Calculated properties

## MgAuZn2 (space group I4/mmm)
PET-MAD-S 1.6 (machine-learned potential) results
V/N: 15.8 Å^3/atom

## Ac₄N₂S₃ (space group C2/m)
DFT (r2SCAN) results
B0: 56 GPa

## CdZn₃Se₃Te (space group Cm), -1.5% uniaxial strain along [001]
DFT-LDA results
V/N: 24.4 Å^3/atom

## CsNaCdSe₂ (space group I4̄m2)
DFT-LDA results
enthalpy of formation: -0.97 eV/atom

## Pb₂TeBr₂ (space group R3̄m)
DFT-LDA results
calculated smallest valence-to-conduction band gap at the same k-point: 1.452 eV

## Ru₄Al₃Sn (space group Pmmm)
DFT (PBEsol) results
ρ(300 K): 10.6 μΩ cm

## CsK₃BeBi₂ (space group R3m)
DFT (r2SCAN) results
enthalpy of formation: -0.40 eV/atom

## InGa2AlP4 (space group P-4m2), -0.5% biaxial strain in the (001) plane
DFT (PBEsol) results
strain energy: 0.484 meV/atom
mean biaxial stress (tension positive): -0.615 GPa

## NbTa₂Mo₃ (space group Amm2), on the lattice of NbW2Mo3
DFT (r2SCAN) results
λ: 0.316
electron mean free path (EMFP) at 300 K: 13.09 nm

## MnMoN₂ (space group P6₃/mmc)
DFT (r2SCAN) results
remark: not the ground state
lowest Γ-point phonon frequency excluding acoustic modes (imaginary reported as negative): 90.31 cm^-1

## BrF₅ (space group Cmc2₁)
DFT-LDA results
calculated smallest valence-to-conduction band gap at the same k-point: 3.806 eV

## HfZrGe (space group P4/nmm)
DFT (PBEsol) results
enthalpy of formation: -0.65 eV/atom

## Hf₃TiZr₄N₂ (space group Fmmm)
optB86b-vdW results
density of states N(E) averaged over approximately EF ± 0.4 eV: 0.897 states/eV per atom

## IrAg₂CuAl₄ (space group P3m1), -0.8% uniaxial strain along [11-20]
DFT (PBEsol) results
remark: without LO-TO splitting
highest phonon wavenumber at q = 0 (without LO–TO splitting): 384 cm^-1

## HfPb₂GeO₈ (space group Imm2)
DFT (PBEsol) results
elastic Debye temperature θD: 383.1 K

## CsRbH₄N₂ (space group Pm), +3% biaxial strain in the (001) plane
DFT (r2SCAN) results
strain energy: 1.649 meV/atom
mean biaxial stress (tension positive): 0.402 GPa

## Mg4Sb5As3 (space group P1)
PET-OMat-S (machine-learned potential) results
Hill-averaged shear modulus GH: 13.81 GPa
E_VRH: 36.55 GPa
maximum zone-centre vibrational frequency of the computational cell: 277.8 cm^-1
excess enthalpy over a mechanical mixture of Pna21 MgSb₂ and Pna21 MgAs₂: 6.900 meV/atom
VRH Poisson's ratio: 0.323
speed of sound (longitudinal, polycrystalline): 3.679 km s⁻¹

## CaCo₂Ge₂ (space group I4/mmm)
DFT (PBEsol) results
density of states N(E) averaged over approximately EF ± 0.2 eV: 0.447 states/eV per atom
ħω_p (directional average): 3.763 eV
ħω_p,ab: 3.317 eV
free-carrier plasma energy in the c direction: 4.526 eV
mean ρ0 × λ over crystal directions: 16.72 10⁻¹⁶ Ω m²
ρλ perpendicular to the c-axis: 19.29 10⁻¹⁶ Ω m²

## Ra₂ZnTeO₆ (space group Fm3̄m)
PET-MAD-S 1.6 (machine-learned potential) results
remark: without LO-TO splitting
highest phonon wavenumber at q = 0 (without LO–TO splitting): 606 cm^-1

## SnSSe (space group P63mc)
r2SCAN+D3(BJ) results
remark: without LO-TO splitting
highest phonon wavenumber at q = 0 (without LO–TO splitting): 329 cm^-1

## Ca₂RhLiN (space group P4/mmm)
DFT-LDA results
density of states N(E) averaged over approximately EF ± 0.2 eV: 0.501 states/eV per atom

## InAl₂GaBAs₅ (space group Cm), +1% biaxial strain in the (001) plane
DFT (PBEsol) results
remark: without LO-TO splitting
highest phonon wavenumber at q = 0 (without LO–TO splitting): 584 cm^-1

## Ba₅In (space group P4/mmm), -2.4% biaxial strain in the (100) plane
MACE-MPA-0 (machine-learned potential) results
strain energy: 4.572 meV/atom
mean biaxial stress (tension positive): -0.556 GPa

## SnC₂N₂S₂ (space group P1̄)
HSE06+BSE results
binding energy Eb of the lowest-energy direct exciton: 0.549 eV
energy of the first bright exciton: 2.710 eV
refractive index at λ = 589 nm from the Bethe–Salpeter equation: 2.683